Simulation summary

* sapphire (Al<sub>2</sub>O<sub>3</sub>), sodium-on-aluminum substitution (NaAl), charge -1, spin 1/2, about C1 symmetry, nucleus: Al with 6 O at 1.81 to 2.04 Å, 1.88 Å from the atom with the most spin: PBEsol on HSE06 geometries (remark: the isotropic part lacks core polarization) isotropic ²⁷Al hyperfine coupling a -17.1 MHz, axial ²⁷Al hyperfine coupling b (A∥ = a + 2b) 0.49 MHz
* wurtzite AlN in P63mc, Y on Al's site next to Zr on Al's site, charge -1, spin 1, about Cs symmetry, nucleus: Al with 4 N at 1.80 to 1.92 Å, 3.23 Å from the atom with the most spin, mean of 2 alike: PBEsol on HSE06 geometries (remark: sensitive to the k-mesh; the isotropic part lacks core polarization) isotropic ²⁷Al hyperfine coupling a 9.27 MHz, axial ²⁷Al hyperfine coupling b (A∥ = a + 2b) 0.53 MHz